DFT results

| Formula | Space group | Functional | Remark | Formation energy referenced to the P63/mmc phases of InGaO3 and ScGaO3 [meV per atom] |
|---|---|---|---|---|
| ScInGa2O6 | Imm2 | HISS+SOC | doubtful: it includes the strain energy of another functional's geometry | 12.98 |